r2SCAN meta-GGA predicts that an O atom (bonded to 2 Ga and 1 Zn; 2.57 Å from the defect) at an O vacancy holding one H (charge +1; as H on metal; the missing O was bonded to 1 Ga and 2 Zn; nearest metals Ga at 1.7 Å, Zn at 2.0 Å, Ga at 3.0 Å, Zn at 3.1 Å and Ga at 3.7 Å) in amorphous InGaZnO4 of low density (5.53 g/cm³) (remark: not checked against measurements; a learned potential made the glass; without the cell's charged background, about 0.2 eV higher per unit of positive charge; with the core hole its sign may differ) has an initial-state O 1s core-level binding energy shift relative to the O average in the defect-free film of 0.00 eV and an O 1s binding energy shift without final-state effects, relative to the same atom in the absence of the defect of 0.02 eV.